rev-vdW-DF2 gives a bilayer of BiTeBr (Te-Bi-Br from the bottom) sliding from AbC AbC to AbC BcA stacking (stacking notation starts at the bottom, capitals mark anions) (remark: not checked against measurements; sensitive to the choice of valence shells) an interlayer binding energy (in AbC AbC stacking) of 14.45 meV/Å², a sliding barrier (out of AbC AbC stacking) of 25.35 meV per unit cell, a sliding barrier per area (out of AbC AbC stacking) of 1.599 meV/Å², a sliding barrier (out of AbC BcA stacking) of 15.09 meV per unit cell and a peak interlayer shear stress (out of AbC AbC stacking) of 314 MPa.
r²SCAN+rVV10 predicts that monolayer boron phosphide on a polar monolayer of α-In2Se3-type Ga2S3 (2×2 on √3×√3 cells, rotated by 30°, the polar layer strained to fit, the polar layer's dipole towards boron phosphide, which lies on its fourfold side) (remark: not checked against measurements) has an interlayer binding energy of 13.33 meV/Å², an interlayer spacing between the facing atomic planes of 3.660 Å, an electrostatic potential step (vacuum above minus below) of 1.545 V and an electron transfer from the polar layer to boron phosphide of -3.01 ×10¹² cm⁻².
DFT (LDA) predicts that AbbA BaaB AccA CaaC-stacked 4-layer GaSe (stacking notation starts at the bottom, capitals mark anions) (remark: not checked against measurements; the LDA lacks long-range dispersion) has an interlayer binding energy (per interface) of 8.82 meV/Å².
optB86b-vdW gives bilayer α-In2Se3-type In2S3 with neither fourfold side at the interface, sliding from AbBcA BaCcB to AbBcA CbAaC stacking (stacking notation starts at the bottom, capitals mark anions) (remark: not checked against measurements; a layer's own planes slip at some shifts, so it may keep its form only by symmetry; this method probably binds layers somewhat too strongly) an interlayer binding energy of 19.88 meV/Å².
rev-vdW-DF2 gives 5-layer WSe2 with stacking order AbA-CaC-AbA-BcB-CbC (stacking notation starts at the bottom, capitals mark anions) (remark: not checked against measurements; sensitive to the choice of valence shells) an interlayer binding energy (per interface) of 22.63 meV/Å².
rev-vdW-DF2 gives a bilayer of GaSe-type GaInS2 (S-Ga-In-S from the bottom) on SnSe2 sliding from AbC AbbA to AbC BccB stacking (stacking order: bottom → top, anions: uppercase, in-plane lattices: strained to match) (remark: not checked against measurements; sensitive to the choice of valence shells) an interlayer binding energy (in AbC AbbA stacking) of 16.63 meV/Å², a sliding barrier (out of AbC AbbA stacking) of 20.54 meV per unit cell, a sliding barrier per area (out of AbC AbbA stacking) of 1.657 meV/Å², a sliding barrier (out of AbC BccB stacking) of 12.97 meV per unit cell and a peak interlayer shear stress (out of AbC AbbA stacking) of 361 MPa.
rev-vdW-DF2 predicts that 4L-MoSe2 in the AbA-BcB-CbC-AcA configuration (stacking notation starts at the bottom, capitals mark anions) (remark: not checked against measurements; sensitive to the choice of valence shells) has an interlayer binding energy (per interface) of 22.74 meV/Å².
r²SCAN+rVV10 predicts that 6L WS2 (AbA/CaC/AbA/BcB/AbA/BcB) (stacking notation starts at the bottom, capitals mark anions) (remark: not checked against measurements) has an interlayer binding energy (per interface) of 22.39 meV/Å².
optB86b-vdW gives a bilayer of GaSe-type In2SeTe (Se-In-In-Te from the bottom) sliding from AbbA BccB to AbbA CaaC stacking (sites lettered from the bottom, anions in capitals) (remark: not checked against measurements; sensitive to the choice of valence shells) an interlayer binding energy (in AbbA BccB stacking) of 18.95 meV/Å², a sliding barrier (out of AbbA BccB stacking) of 25.80 meV per unit cell, a sliding barrier per area (out of AbbA BccB stacking) of 1.714 meV/Å², a sliding barrier (out of AbbA CaaC stacking) of 19.34 meV per unit cell and a peak interlayer shear stress (out of AbbA BccB stacking) of 347 MPa.